Simulation summary

- MnCo4 (I4/m): GGA-PBEsol (remark: doubtful) transverse wave speed cT in a polycrystalline solid 3.863 km s⁻¹, Debye temperature derived from elastic moduli 585.1 K
- Ta2WMoC4 (11-20) surface (P3m1), 7.4 Å thick film: GGA-PBEsol E_surf 3.38 J m⁻²
- Ir2ZnGa (Fm-3m), Si_{Ga} defect, 1/8 substitution: r²SCAN a 6.006 Å, average distance from the dopant site to its 8 nearest neighbors 2.542 Å, volume change per atom -0.553 %
- Bi3SbTe2 (C2/c): GGA-PBEsol ΔEf -0.06 eV per atom
- HgIn4P4S (11-20) surface (R3m), 4.2 Å thick film: N12-SX calculated smallest direct gap 2.619 eV
- Ti2Cu2Al11Ga (C2/m), middle impurity pair: GGA-PBEsol (remark: doubtful: the cells may differ in a second way, such as a distortion that only some of them made, so their differences needn't come from the stated change) pair binding energy (negative = bound) 0.059 eV
- PtAu15 (P-6m2), neutral Au vacancy (site 4 of 5), 32-atom cell: GGA-PBEsol N(E) within ~0.4 eV of EF 0.324 states/eV per atom
- CuSiO3 (Pmma), Se_{O} defect (2-fold site), 1/18 substitution: r2SCAN+rVV10 (remark: not the ground state) total magnetic moment per cell 6 Bohr magnetons, highest spin magnetic moment among all atomic sites 0.724 Bohr magnetons
- YCoRuGe2 (100) surface (I-4m2), 4.0 Å thick film: PBEsol+DMFT calculated band gap 0.00 eV
- BaTlSb (P63mc), (10-10) surface, 4.2 Å film: HISS CBM depth below vacuum 2.93 eV
- BaMg2PtAu (I4mm): vdW-DF3-opt1 (remark: doubtful: it includes the strain energy of another functional's geometry) ΔEf -0.73 eV per atom
- chalcopyrite AgInTe2, Bi_{Te} defect, 1/16 substitution: r²SCAN average distance from the dopant site to its 4 nearest neighbors 2.898 Å, volume change per atom 0.328 %
- Nb2Cr3Si (R-3m), neutral Cr-on-Si antisite, 24-atom cell, from the pure elements: PET-OMat-S (machine-learned potential) formation enthalpy 1.76 eV
- Mg4Zn3 (P63/m), (0001) surface, 4.6 Å film: optPBE-vdW (remark: doubtful: the k-mesh, or the interpolation on it, may be too coarse) N(E) within ~0.2 eV of EF 0.287 states/eV per atom
- RbKBi2O4 (100) surface (C2), 16.3 Å thick film: GGA-PBEsol CBM depth below vacuum 3.25 eV
- PtNi3Si2 (P4mm), Vac_{Ni} (q = 0) defect (13-fold site), 24 atoms/cell: r²SCAN N(E) within ~0.4 eV of EF 0.259 states/eV per atom
- Ag2Cu2TiS4 (I-42m): HISS calculated largest energy gap near the Fermi level 2.789 eV, calculated energy separation between the highest filled and lowest empty states 2.789 eV
- TaFeAs (Pnma), neutral Ta vacancy, 24-atom cell, from the pure elements: LDA (remark: doubtful: it includes the strain energy of another functional's geometry) formation enthalpy 1.61 eV
- RbHS (R3m): HSE06 average volume per atom 27.3 Å³/atom
- Rh3Ni2Pt2 (Cmcm): r²SCAN magnetization M 0.66 μB per atom
- SrYAgSe3 (001) surface (P21/m), 8.9 Å thick film: GGA-PBEsol mean distance to the closest neighbouring atom 2.763 Å, slab thickness between the outermost nuclei 6.771 Å, minimum interatomic distance 2.595 Å
- L11 PtCu (R-3m): GGA-PBEsol N(E) within ~0.4 eV of EF 0.544 states/eV per atom
- Cs2GeF2Br3Cl (Fmm2): HSE06 ΔEf -1.82 eV per atom
- IrCo9 (P-6m2), Pd_{Co} defect (site 1 of 5), 3.7% Pd doping: r²SCAN N(E) within ~0.4 eV of EF 0.833 states/eV per atom, degree of spin polarisation around EF -61.61 %, total magnetic moment per cell 48.73 Bohr magnetons, highest spin magnetic moment among all atomic sites 2.056 Bohr magnetons
- La2CuAl6Si4 (R-3m): PET-OMAD-S (machine-learned potential) lowest Γ-point phonon frequency excluding acoustic modes (imaginary reported as negative) 55.09 cm^-1
- Hf2Si (I4/mcm), Pd substituting for Si, 25% Pd: r²SCAN N(E) within ~0.4 eV of EF 0.648 states/eV per atom
- LaSc2Al2 (100) surface (P4/mbm), 17.0 Å thick film: SevenNet-l3i5 (machine-learned potential) E_surf 1.14 J m⁻²
- In2AlGaO6 (Cm): rev-vdW-DF2 (remark: doubtful) hole effective mass (harmonic mean over directions) 1.629 m0
- CsAuSe2S (C2/c): MS0 (remark: doubtful) hole effective mass (harmonic mean over directions) 1.058 m0
- Mn3Fe4Co2Ni (110) surface (Pmmm), 8.0 Å thick film: GGA-PBEsol (remark: doubtful) E_surf 2.87 J m⁻²
- Sr2Au3Ga4Bi (C222): r²SCAN N(E) within ~0.4 eV of EF 0.356 states/eV per atom
- In2Te (C2/m): optPBE-vdW N(E) within ~0.2 eV of EF 0.220 states/eV per atom